Computed values

Ba2TmCu3O7 (Pmmm) by r²SCAN => O 2p PDOS per atom integrated over occupied states 5.1, occupied O 2p band centre relative to E_F -2.78 eV
Ti5B2Te (I4/mcm, no. 140) by r²SCAN => Ti 3d PDOS per atom integrated over occupied states 3.0, occupied Ti 3d band centre relative to E_F -1.40 eV, B 2p PDOS per atom integrated over occupied states 2.7, occupied B 2p band centre relative to E_F -2.68 eV, Te 5s PDOS per atom integrated over occupied states 1.6, occupied Te 5s band centre relative to E_F -13.26 eV